Calculated properties

Calculations on Mg4NiRhCo2Sb4 (space group I222) with MACE-MPA-0 (machine-learned potential) yield an incompressibility of 69 GPa.
Calculations on Ga2BAs2Sb (space group Imm2) with PBEsol yield an incompressibility of 78 GPa.
With PET-OMat-S (machine-learned potential), we obtain for Sr3Ca2Al5Sn (space group P-6m2) an incompressibility of 35 GPa.
Calculations on Ba2ZrTaO6 (space group Fm-3m) with HSE06 yield an incompressibility of 179 GPa.
With PET-MAD-S 1.6 (machine-learned potential), we obtain for Fr4Zn2Cd2Sb3As (space group Imm2) an incompressibility of 23 GPa.
With PBEsol, we obtain for Li2Ga2SeS3 (space group C2) an incompressibility of 45 GPa.
Calculations on WCo4Al (space group P-3m1) with PBEsol yield an incompressibility of 258 GPa.
With PET-OMAD-S (machine-learned potential), we obtain for CuGa2PSeS (space group C222_1) an incompressibility of 77 GPa.
Calculations on Ni9Si2Sb (space group P4/mmm) with rVV10 yield an incompressibility of 189 GPa.
Calculations on Fe4Pd2Pt3 (space group Fmm2) with MACE-MPA-0 (machine-learned potential) yield an incompressibility of 187 GPa.
With PET-MAD-S 1.6 (machine-learned potential), we obtain for BeAg2SnS4 (space group I-4) an incompressibility of 61 GPa.
Calculations on RhNi3 (space group Pmmn) with PBEsol yield an incompressibility of 238 GPa.